{"compound": "Zn3Cd4Te7", "space_group": "R3m", "method": "SCAN+rVV10", "remark": "doubtful: it includes the strain energy of another functional's geometry", "energy of formation [eV per atom]": -0.42}
{"compound": "Zn3BeSSe3", "space_group": "P3m1", "method": "DFT-PBEsol", "energy of formation [eV per atom]": -0.71}
{"compound": "YTi2InC", "space_group": "P4/mmm", "method": "r²SCAN+SOC", "energy of formation [eV per atom]": -0.55}
{"compound": "HfPt5", "space_group": "Cmmm", "method": "rev-vdW-DF2", "energy of formation [eV per atom]": -0.77}